{"compound": "monoclinic ZrO2(001) with a bridging hydroxyl coverage of 7.5 OH/nm²", "system": "reaction O-H* + Ta(NtBu)(NEt2)3 → O-Ta(NtBu)(NEt2)2* + HNEt2 (first ligand exchange), lateral cell area of 1.07 nm²", "method": "r²SCAN+rVV10", "remark": "this method missed its lab check on barriers; a lower path may exist; the path ends above the lowest product, and the step's own rise may be far lower", "E_a,overall incl. desorption (largest energy increase from any state to a later one) [eV]": 0.91}
{"compound": "inward diffusion of H at the Pd(111) surface", "system": "the most weakly bound atom of an adsorbed layer of 10.1 H atoms/nm² (6 per cell), with the others left on the surface, from its most stable site up to 2.15 Å deep to that 2.15 to 4.3 Å deep", "method": "BEEF-vdW on rescaled rev-vdW-DF2 geometries", "remark": "not checked against measurements", "overall electronic energy barrier (w/o ZPVE) [eV]": 0.18}
{"compound": "SnF4(001) slab", "system": "ligand transfer F* + BCl3 → Cl* + BFCl2, which hands Cl to a top Sn atom (originally bonded to 6 F; already with 2 Cl in place of as many F), A = 1.65 nm² per surface cell", "method": "HSE06-D3(BJ)//r²SCAN+rVV10", "remark": "r2SCAN+rVV10 missed its lab check on barriers; includes a rearrangement after desorption", "E_a,overall (largest rise from any state to a later one, incl. desorption) [eV]": 0.72}
{"compound": "near-surface O migration away from the bulk at stepped Ir(211)", "system": "15.1 O/nm² adlayer (11/cell), weakest-bound atom, 2.15–4.3 Å deep → subsurface ≤ 2.15 Å deep, most stable site of each range, rest on the surface", "method": "r²SCAN+rVV10 on rescaled rev-vdW-DF2 geometries", "remark": "not checked against measurements", "overall electronic energy barrier (w/o ZPVE) [eV]": 1.87}
{"compound": "amorphous SiO2 with an areal OH density of 4.1 groups/nm²", "system": "reaction O-H* + (O)2SiH(NMe2)* → (O)3SiH* + HNMe2 (later ligand exchange; following O-H* + SiH(NMe2)3 → O-SiH(NMe2)2* + HNMe2 and then O-H* + O-SiH(NMe2)2* → (O)2SiH(NMe2)* + HNMe2; the grafted Si is bonded to two O of the surface), lateral cell area of 1.45 nm²", "method": "RPBE//r²SCAN+rVV10", "remark": "r2SCAN+rVV10 missed its lab check on barriers; may be largely strain; one patch of a glass that a learned potential made; the path ends above the lowest product, and the step's own rise may be far lower", "E_a,overall incl. desorption (largest energy increase from any state to a later one) [eV]": 1.42}
{"compound": "hydroxylated β-Ga2O3(010), with 5.8 terminal OH and 5.8 bridging OH per nm²", "system": "etch step *Ga + *OH + HF(g) + HF(g) → *Ga-F + HF(g) + H2O(g) (HF turning OH into H2O, with a second HF as the proton's relay), 1.37 nm² cell", "method": "RPBE//r²SCAN+rVV10", "remark": "not checked against measurements; a better way to the gas may need less; a higher saddle may lie on the way; the saddle covers only a later part of the step", "effective activation energy E_a,eff (largest rise from any state to any subsequent state, desorption included) [eV]": 1.11}
{"compound": "glassy AlOF", "system": "ligand transfer F* + SiHCl(CH3)2 → Cl* + SiHF(CH3)2, which hands Cl to a top Al atom (originally bonded to 4 F and 2 O), A = 1.39 nm² per surface cell", "method": "r²SCAN+rVV10", "remark": "this method missed its lab check on barriers; a more strongly bound state lies off this path; one site of one small amorphous model; the starting site has a lower form", "E_a,overall (largest rise from any state to a later one, incl. desorption) [eV]": 1.19}
{"compound": "amorphous Ta2O5 with 4.7 OH per nm²", "system": "reaction O-H* + Ti(OiPr)4 → O-Ti(OiPr)3* + iPrOH (first ligand exchange), 1.27 nm² cell", "method": "ωB97M-V//r²SCAN+rVV10", "remark": "r2SCAN+rVV10 missed its lab check on barriers; one patch of a glass that a learned potential made; the path ends above the lowest product, and the step's own rise may be far lower", "E_a,overall incl. desorption (largest energy increase from any state to a later one) [eV]": 1.25}
{"compound": "LiF(100)", "system": "ligand transfer F* + Hacac → acac* + HF, which hands acac to a top Li atom (originally bonded to 5 F), 1.18 nm² cell", "method": "rev-vdW-DF2//r²SCAN+rVV10", "remark": "r2SCAN+rVV10 missed its lab check on barriers; a higher saddle may lie on the way; a lower path may exist; includes a rearrangement after desorption; the barrier may be largely the molecule's release from another site; the saddle may be that of another motion", "E_a,overall (largest rise from any state to a later one, incl. desorption) [eV]": 2.03}
{"compound": "inward C diffusion at stepped Rh(211)", "system": "carbon coverage 1.4 nm⁻², from the most favorable site on the surface to the most favorable one at most 2.15 Å beneath it", "method": "r²SCAN+rVV10 on rescaled rev-vdW-DF2 geometries", "remark": "the same calculation in rev-vdW-DF2 missed its lab check; the slab may have a lower magnetic state", "overall electronic energy barrier (w/o ZPVE) [eV]": 1.55}
{"compound": "HfF4(100)", "system": "ligand transfer F* + SiCl3(CH3) → Cl* + SiFCl2(CH3), which hands Cl to a top Hf atom (originally bonded to 6 F), 1.52 nm² cell", "method": "rev-vdW-DF2//r²SCAN+rVV10", "remark": "r2SCAN+rVV10 missed its lab check on barriers; a more strongly bound state lies off this path", "E_a,overall (largest rise from any state to a later one, incl. desorption) [eV]": 0.80}
{"compound": "outward diffusion of F at the Al-terminated θ-CuAl2(001) surface", "system": "1.4 F atoms/nm², from its most stable site 2.15 to 5 Å deep to that up to 2.15 Å deep", "method": "RPBE on rescaled rev-vdW-DF2 geometries", "remark": "not checked against measurements", "overall electronic energy barrier (w/o ZPVE) [eV]": 0.63}
{"compound": "outward diffusion of O on Si-terminated TiSi2 (C49) (021)", "system": "axes a < c < b, the most weakly bound atom of an adsorbed layer of 4.9 O atoms/nm² (4 per cell), with the others left on the surface, from its most stable site 2.37 to 4.73 Å deep to that up to 2.37 Å deep", "method": "r²SCAN+rVV10 on rescaled rev-vdW-DF2 geometries", "remark": "not checked against measurements; the real surface would probably be partly covered by its own adatoms", "overall electronic energy barrier (w/o ZPVE) [eV]": 0.65}
{"compound": "hydroxylated monoclinic-phase HfO2 (-111), OH site density 2.3 per nm² terminal plus 2.3 per nm² bridging", "system": "reaction O-H* + Cu(dmap)2 → O-Cu(dmap)* + Hdmap (first ligand exchange; dmap = 1-dimethylamino-2-propoxo), lateral cell area of 1.31 nm²", "method": "rev-vdW-DF2//r²SCAN+rVV10", "remark": "r2SCAN+rVV10 missed its lab check on barriers; the path ends above the lowest product, and the step's own rise may be far lower", "E_a,overall incl. desorption (largest energy increase from any state to a later one) [eV]": 1.76}
{"compound": "β-Si3N4(0001) with 6.0 NH2 and 6.0 NH per nm²", "system": "reaction N-H* + TiCp(NMe2)3 → N-Ti(C5H5)(NMe2)2* + HNMe2 (first ligand exchange), 1.50 nm² cell", "method": "rev-vdW-DF2//r²SCAN+rVV10", "remark": "r2SCAN+rVV10 missed its lab check on barriers; includes a rearrangement after desorption", "overall ΔE‡ including the desorption step (greatest rise from any state to any that follows it) [eV]": 1.51}
{"compound": "(11-20) surface of α-AlF3", "system": "ligand transfer F* + Al(CH3)3 → CH3* + AlF(CH3)2, which hands CH3 to a top Al atom (originally bonded to 5 F), A = 1.39 nm² per surface cell", "method": "RPBE//r²SCAN+rVV10", "remark": "r2SCAN+rVV10 missed its lab check on barriers; a higher saddle may lie on the way; a more strongly bound state lies off this path", "E_a,overall (largest rise from any state to a later one, incl. desorption) [eV]": 0.71}
{"compound": "silicon in-diffusion at Pt(111)", "system": "silicon coverage 2.1 nm⁻², from the most favorable site on the surface to the most favorable one at most 2.15 Å beneath it", "method": "RPBE on rescaled rev-vdW-DF2 geometries", "remark": "not checked against measurements; a lower route may have been missed; the saddle leads to a state with a displaced host atom", "overall electronic energy barrier (w/o ZPVE) [eV]": 0.62}
{"compound": "outward diffusion of S at the Si-terminated NiSi2(111) surface", "system": "2.0 S atoms/nm², from its most stable site up to 2.58 Å deep to that on the surface", "method": "RPBE on rescaled rev-vdW-DF2 geometries", "remark": "not checked against measurements; a host atom moved far off its site; metastable, as a structure with a displaced host atom lies lower; the saddle leads to a state with a displaced host atom", "overall electronic energy barrier (w/o ZPVE) [eV]": 0.11}
{"compound": "outward diffusion of F at the Si-terminated Mo3Si(110) surface", "system": "the most weakly bound atom of an adsorbed layer of 10.3 F atoms/nm² (7 per cell), with the others left on the surface, from its most stable site 2.15 to 4.3 Å deep to that up to 2.15 Å deep", "method": "rev-vdW-DF2", "remark": "not checked against measurements", "overall electronic energy barrier (w/o ZPVE) [eV]": 0.28, "shift in activation energy due to zero-point vibrations [eV]": -0.01, "rate prefactor ν at 300 °C [s⁻¹]": 6e+12}
{"compound": "diffusion of F toward the bulk at the Ni/Si-terminated NiSi(111) surface", "system": "axis convention b < a < c, the least-bound F of an adlayer with θ(F) = 5.2 nm⁻² (4 per cell), other F atoms remaining on the surface, hop from the preferred adsorption site to the preferred site 0–2.15 Å deep", "method": "BEEF-vdW on rescaled rev-vdW-DF2 geometries", "remark": "not checked against measurements; a whole plane shifted sideways, so it may depend on the slab's size; the saddle leads to a state with another adatom moved", "overall electronic energy barrier (w/o ZPVE) [eV]": 4.17}
{"compound": "outward diffusion of O at the Si-terminated PtSi(011) surface", "system": "axes b < a < c, 1.3 O atoms/nm², from its most stable site up to 2.37 Å deep to that on the surface", "method": "rev-vdW-DF2", "remark": "not checked against measurements; metastable, as a structure with a displaced host atom lies lower; the saddle leads to a state with a displaced host atom", "overall electronic energy barrier (w/o ZPVE) [eV]": 1.14, "shift in activation energy due to zero-point vibrations [eV]": -0.02, "rate prefactor ν at 300 °C [s⁻¹]": 6.4e+12}
{"compound": "fluorinated α-Al2O3(0001), with 10.2 F per nm²", "system": "ligand transfer F* + SiHCl(CH3)2 → H* + SiFCl(CH3)2, which hands H to a top Al atom (originally bonded to 2 O and 2 F), 1.37 nm² cell", "method": "rev-vdW-DF2//r²SCAN+rVV10", "remark": "r2SCAN+rVV10 missed its lab check on barriers; a more strongly bound state lies off this path; the starting site has a lower form", "E_a,overall (largest rise from any state to a later one, incl. desorption) [eV]": 0.70}
{"compound": "hydroxylated hexagonal La2O3(0001), with 10.0 OH per nm²", "system": "reaction O-H* + ZrCp(NMe2)3 → O-Zr(C5H5)(NMe2)2* + HNMe2 (first ligand exchange), 1.20 nm² cell", "method": "RPBE//r²SCAN+rVV10", "remark": "r2SCAN+rVV10 missed its lab check on barriers; the path ends above the lowest product, and the step's own rise may be far lower", "E_a,overall incl. desorption (largest energy increase from any state to a later one) [eV]": 1.35}
{"compound": "Cl/Ge(110)", "system": "reaction SiH3(g) + Cl* → SiH3Cl(g) (abstraction by a radical) at a surface Ge atom, lateral cell area of 1.36 nm²", "method": "rev-vdW-DF2//r²SCAN+rVV10", "remark": "r2SCAN+rVV10 missed its lab check on barriers; includes the strain of a crowded layer; no saddle was found", "E_a,overall incl. desorption (largest energy increase from any state to a later one) [eV]": 0.36}
{"compound": "inward diffusion of C at the TiN(100) surface", "system": "carbon coverage 1.4 nm⁻², from the most favorable site on the surface to the most favorable one at most 2.15 Å beneath it", "method": "RPBE on rescaled rev-vdW-DF2 geometries", "remark": "not checked against measurements; run without spin, though it may be magnetic", "overall electronic energy barrier (w/o ZPVE) [eV]": 0.03}
{"compound": "N diffusion into the Al-terminated Al3Ti(110) surface", "system": "1.4 N atoms/nm², from the lowest-energy site within 2.15 Å below the surface to the lowest-energy site at a depth of 2.15–5 Å", "method": "rev-vdW-DF2", "remark": "not checked against measurements", "overall electronic energy barrier (w/o ZPVE) [eV]": 1.57, "shift in activation energy due to zero-point vibrations [eV]": -0.01, "rate prefactor ν at 300 °C [s⁻¹]": 5.2e+12}
{"compound": "inward diffusion of N at the Si/Ti-terminated TiSi(210) surface", "system": "axes b < c < a, 1.0 N atoms/nm², from its most stable site up to 2.15 Å deep to that 2.15 to 4.3 Å deep", "method": "BEEF-vdW on rescaled rev-vdW-DF2 geometries", "remark": "not checked against measurements", "overall electronic energy barrier (w/o ZPVE) [eV]": 1.43}
{"compound": "hydroxylated anatase TiO2(001) with 4.7×10¹⁴ cm⁻² terminal OH groups", "system": "reaction O-Ti(NMe2)3* → O-Ti(NMe2)(NMeCH2)* + HNMe2 (hydrogen transfer between ligands; following O-H* + Ti(NMe2)4 → O-Ti(NMe2)3* + HNMe2; the grafted Ti is bonded to one O of the surface), lateral cell area of 1.28 nm²", "method": "r²SCAN+rVV10", "remark": "not checked against measurements; the path ends above the lowest product, and the step's own rise may be far lower; the starting surface has a lower form", "E_a,overall incl. desorption (largest energy increase from any state to a later one) [eV]": 2.51}
{"compound": "ZnF2(110) slab", "system": "ligand transfer F* + HCOOH → HCOO* + HF, which hands HCOO to a top Zn atom (originally bonded to 5 F), A = 1.65 nm² per surface cell", "method": "HSE06-D3(BJ)//r²SCAN+rVV10", "remark": "r2SCAN+rVV10 missed its lab check on barriers; the product has a lower form", "E_a,overall (largest rise from any state to a later one, incl. desorption) [eV]": 1.15}
{"compound": "GaF3(01-12) at its fivefold site", "system": "ligand transfer F* + Al(C2H5)3 → C2H5* + AlF(C2H5)2, which hands C2H5 to a top Ga atom (originally bonded to 5 F), 2.01 nm² cell", "method": "rev-vdW-DF2//r²SCAN+rVV10", "remark": "r2SCAN+rVV10 missed its lab check on barriers; a lower path may exist; a more strongly bound state lies off this path", "E_a,overall (largest rise from any state to a later one, incl. desorption) [eV]": 1.76}
{"compound": "GaN (0001) face bearing H2O on one in four first-layer Ga atoms and OH on all the others", "system": "etch step *Ga + *OH + HCl(g) + H2O(g) → *Ga-Cl + H2O(g) + H2O(g) (HCl turning OH into H2O, with H2O as the proton's relay), A = 1.05 nm² per surface cell", "method": "r²SCAN+rVV10", "remark": "not checked against measurements; a barrierless path may exist; a higher saddle may lie on the way; the polar slab has an unscreened field; the saddle may be that of another motion; the surface is metastable, as it has a lower form", "E_a,overall (largest rise from any state to a later one, incl. desorption) [eV]": 1.07}
{"compound": "N migration (outward) at Al3Ta(110) (Al termination)", "system": "4.3 N/nm² adlayer (3/cell), weakest-bound atom, 2.15–5 Å deep → subsurface ≤ 2.15 Å deep, most stable site of each range, rest on the surface", "method": "BEEF-vdW on rescaled rev-vdW-DF2 geometries", "remark": "not checked against measurements", "overall electronic energy barrier (w/o ZPVE) [eV]": 0.61}